Simulation summary

Task: estimate the GGA-PBEsol result for VGdO4 (P4/nbm, no. 125) (-3% uniaxial strain parallel to [110]).
Answer: mean transverse normal strain 0.944 %

Task: estimate the BLYP result for Bi2Ag2RbNa3 (Pm, no. 6).
Answer: atomic volume 33 Å³ per atom

Task: estimate the PET-OMat-S+D3(BJ) (machine-learned potential) result for HgK2Te (Fm-3m, no. 225).
Answer: bulk modulus K 17 GPa

Task: estimate the HSE result for In4N3P (Cm).
Answer: calculated electronic band gap 0.0 eV

Q: What does rigid-ion Morse (force field) give for Ca2SrO3 (P-3m1, no. 164) (pressure: 6 GPa)?
A: The atomic volume is 14 Å³ per atom.

Task: estimate the PET-OMat-S (machine-learned potential) result for Al3Ga2NiSc3 (P-62m, no. 189).
Answer: stiffness matrix element C44 91.82 GPa, ν (Hill average) 0.204, longitudinal wave speed cL in a polycrystal 6.457 km/s, aggregate shear-wave velocity VS 3.936 km/s and ΘD (elastic) 500.5 K

Task: estimate the r²SCAN result for Pb3O4 (Pbam, no. 55).
Answer: lowest zone-center optical phonon frequency (negative if imaginary) 31.53 cm^-1, average high-frequency dielectric constant 5.906 and long-wavelength refractive index n∞ averaged over polarisation directions 2.430
Measurements on Pb3O4 (P42/mbc) find a refractive index of 2.42 (at 589 nm).

Task: estimate the SevenNet-l3i5 (machine-learned potential) result for KNaCs2Se2 (P4mm).
Answer: lowest zone-center optical phonon frequency (negative if imaginary) -66.54 cm^-1

Q: What does GGA-PBEsol give for CrVNb4C2N4 (Cm, no. 8) (under biaxial strain of -3% in the (100) plane)?
A: The near-Fermi-level density of states (DOS, window half-width ≈ 0.4 eV) is 0.355 states/eV per atom, the elastic strain energy is 42.95 meV atom⁻¹ and the average in-plane stress (σxx + σyy)/2 (tensile > 0) is -23.90 GPa.

Q: What does r²SCAN give for La2Pd2SnAs (P-6m2)?
A: The near-Fermi-level density of states (DOS, window half-width ≈ 0.2 eV) is 0.469 states/eV per atom, the polarization-averaged intraband plasma energy is 2.989 eV, the Drude ħω_p (ab-plane component) is 3.490 eV, the free-carrier plasma energy in the c direction is 1.563 eV, the orientation-averaged ρλ product is 26.78 10⁻¹⁶ Ω m² and the bulk resistivity × MFP, basal plane is 23.63 10⁻¹⁶ Ω m².

Q: What does HSEsol give for Ir7Mo (Fm-3m, no. 225)?
A: The ν (Hill average) is 0.225, the longitudinal wave speed cL in a polycrystal is 6.023 km/s, the aggregate shear-wave velocity VS is 3.589 km/s and the ΘD (elastic) is 492.7 K.

Q: What does r²SCAN give for Sc2Ba2O5 (P4/mmm, no. 123)?
A: The atomic volume is 16 Å³ per atom.